Within RPBE on r2SCAN+rVV10 geometries, single Cs atom on freestanding 1H-WSe₂ monolayer with one Se vacancy in the top Se layer (remark: the same calculation in r2SCAN+rVV10 missed its lab check) is found to have a binding energy at the global-minimum site with respect to the free atom, positive if bound of 1.73 eV, an energy of the transition state for crossing the sheet, with the free atom as zero of 8.93 eV, a lowest-energy-site energy with respect to an adatom on the pristine monolayer of -1.11 eV and an energy relative to an adatom on the pristine sheet at the transition state for passing through of 9.56 eV. Within rev-vdW-DF2 on r2SCAN+rVV10 geometries, single Bi atom on freestanding 1H-WSe₂ monolayer with an Se divacancy formed by removing the top and bottom Se atoms of one column (remark: the same calculation in r2SCAN+rVV10 missed its lab check) is found to have a binding energy at the global-minimum site with respect to the free atom, positive if bound of 2.47 eV, an energy of the transition state for crossing the sheet, with the free atom as zero of 0.57 eV, a lowest-energy-site energy with respect to an adatom on the pristine monolayer of -2.14 eV and an energy relative to an adatom on the pristine sheet at the transition state for passing through of 0.90 eV. Within RPBE on r2SCAN+rVV10 geometries, one V atom on freestanding single-layer h-BN with an isolated N monovacancy (remark: the same calculation in r2SCAN+rVV10 missed its lab check; a lower state that displaces an atom of the sheet isn't counted) is found to have a binding energy at the global-minimum site with respect to the free atom, positive if bound of 2.30 eV and a lowest-energy-site energy with respect to an adatom on the pristine monolayer of -2.02 eV. A pair of substitutional Al and F atoms on the Cu sublattice of Cu in No. 225 (108-site supercell, pair separation 1.80 Å, lattice-site separation 2.53 Å, 4 common host neighbors) was studied in r2SCAN meta-GGA (remark: this method missed its lab check on indium's pairs in Cu and Ag), where its binding energy E_b (positive values indicate an attractive interaction) equals 0.453 eV. Within r2SCAN+rVV10, single W adatom on a defect-free, free-standing h-BN monolayer (remark: this method missed its lab check) is found to have a binding energy at the global-minimum site with respect to the free atom, positive if bound of 0.34 eV, an energy of the transition state for crossing the sheet, with the free atom as zero of 4.04 eV, an energy relative to bulk W at its deepest site of 8.02 eV and a ΔE_TS for passing through the sheet (ref. bulk W) of 12.40 eV. Within RPBE on rescaled r2SCAN geometries, the O-S pair, with O interstitial and S substituting off-center for Al, in Al in No. 225 (108-site supercell, pair separation 2.94 Å, 1 common host neighbor, O coordinated by 4 Al and S by 3 Al) (remark: not checked against measurements; takes r2SCAN's k-mesh correction, which is too large for this functional; may include binding to the vacancy beside S) is found to have a binding energy E_b (positive values indicate an attractive interaction) of 0.218 eV. Within HSE06+rVV10 on r2SCAN+rVV10 geometries, one Rh atom on substrate-free monolayer 1H-MoTe₂ with an isolated O_Te point defect in the top Te sublayer (remark: the same calculation in r2SCAN+rVV10 missed its lab check) is found to have a binding energy at the global-minimum site with respect to the free atom, positive if bound of 3.80 eV, an energy of the transition state for crossing the sheet, with the free atom as zero of -2.13 eV, a lowest-energy-site energy with respect to an adatom on the pristine monolayer of -1.00 eV and an energy relative to an adatom on the pristine sheet at the transition state for passing through of 0.67 eV. lone Pd atom on a substrate-free h-BN monolayer having a divacancy was studied in HSE06+rVV10 on r2SCAN+rVV10 geometries (remark: the same calculation in r2SCAN+rVV10 missed its lab check), where its binding energy at the global-minimum site with respect to the free atom, positive if bound equals 5.77 eV, its energy of the transition state for crossing the sheet, with the free atom as zero equals -5.02 eV, its lowest-energy-site energy with respect to an adatom on the pristine monolayer equals -4.78 eV and its energy relative to an adatom on the pristine sheet at the transition state for passing through equals -4.03 eV. one Rh atom on defect-free freestanding single-layer InSe was studied in r2SCAN+rVV10 (remark: this method missed its lab check), where its binding energy at the global-minimum site with respect to the free atom, positive if bound equals 4.94 eV, its energy of the transition state for crossing the sheet, with the free atom as zero equals -2.98 eV, its energy relative to bulk Rh at its deepest site equals 0.85 eV and its ΔE_TS for passing through the sheet (ref. bulk Rh) equals 2.81 eV. Within r2SCAN meta-GGA, a pair of substitutional In and Pd atoms on the Ag sublattice of Ag in No. 225 (periodic simulation cell of 108 sites) (remark: this method missed its lab check on indium's pairs in Cu and Ag) is found to have an E_bind for the most energetically favourable geometry found (positive if bound) of 0.110 eV. one Mn atom adsorbed on 4% biaxially tensile-strained free-standing pristine monolayer h-BN was studied in RPBE on r2SCAN+rVV10 geometries (remark: the same calculation in r2SCAN+rVV10 missed its lab check), where its binding energy at the global-minimum site with respect to the free atom, positive if bound equals -0.08 eV and its energy of the transition state for crossing the sheet, with the free atom as zero equals 5.03 eV. Within HSE06+rVV10 on r2SCAN+rVV10 geometries, one Al atom on free-standing monolayer h-BN with a 21.8° tilt boundary of pentagons and heptagons, with B-B bonds (remark: the same calculation in r2SCAN+rVV10 missed its lab check) is found to have a binding energy at the global-minimum site with respect to the free atom, positive if bound of 1.21 eV, an energy of the transition state for crossing the sheet, with the free atom as zero of 2.06 eV, a lowest-energy-site energy with respect to an adatom on the pristine monolayer of -0.89 eV and an energy relative to an adatom on the pristine sheet at the transition state for passing through of 2.38 eV.